First-principles data

With MVS, we obtain for a neutral Ga-on-Mg antisite in Mg3Ru2Ga3 (P-62m) (24-atom cell) a density of states within about 0.4 eV of the Fermi energy of 0.456 states/eV per atom.
With N12, we obtain for the (1 1 0) face of L21 Cu2GdIn (4.6 Å thick film) a workfunction of 2.82 eV.
Calculations on substitutional Si on the Bi site in rhombohedral Bi3In3Se8 (R-3m) (1 in every 6 substituted) with BEEF-vdW (remark: doubtful: it includes the strain energy of another functional's geometry) yield an energy of substitution of 1.09 eV.
With DFT-PBEsol, we obtain for the (10-10) face of ZrNiAl-type AlGdPd (6.2 Å thick film) a surface energy per unit area of 1.42 J/m^2.
With DFT-HSE06, we obtain for the (1 1 0) face of tetragonal AuBa2La (P4mm) (8.3 Å thick film) a workfunction of 2.30 eV.
Calculations on Co2Cu2Ni (C2/m) with DFT-PBEsol yield a formation energy from the elements of 0.10 eV/atom.
Calculations on tetragonal IrRh2Ti3 (P4/mmm) with DFT-HSE06 yield a computed Eg of 0.00 eV.
Calculations on a neutral Mo vacancy in cubic ordered TaW0.5Mo0.5 (F-43m) (32-atom cell, μi = μi(pure element)) with DFT-PBEsol yield an energy of formation of 4.55 eV.
With DFT-PBEsol, we obtain for a neutral Ti vacancy (site 1 of 3) in Ti5N2 (P-1) (28-atom cell) a density of states within about 0.4 eV of the Fermi energy of 0.829 states/eV per atom.
With r2SCAN+rVV10, we obtain for a sheet of Ge3S2I2 (C2/m) (1 layer) an energy of cleavage of 0.29 J/m^2.
Calculations on the (100) surface of BeCd3Te4 (I-42m) (6.3 Å film) with WC yield an electron affinity χ of 4.42 eV.
Calculations on cubic AuCuInTi (F-43m) with MACE-MPA-0 (machine-learned potential) yield an incompressibility of 120 GPa.